Computed values

r2SCAN molecular dynamics predicts that one impact of a neutral 25 eV Ar atom on α-cristobalite SiO₂(101) with 4.9 silicon–hydrogen bonds per nm² (incidence normal to the surface, impact site 0.1 Å from the uppermost Si atom, passing 0.68 Å from H sitting 1.3 Å above the top and 0.10 Å from Si sitting at the top, target at 0 K) (remark: not checked against measurements; a longer run might end differently; one trajectory, not a mean) has a number of the slab's bonds left broken of 0.00.

r2SCAN molecular dynamics gives one impact of a neutral 50 eV Ar atom on clean Mo(110) (normal incidence, impact line 1.56 Å from one top Mo atom and 1.68 Å from another top Mo atom, slab at 0 K) (remark: not checked against measurements; a longer run might end differently; one trajectory, not a mean) a number of the slab's bonds left broken of 0.00.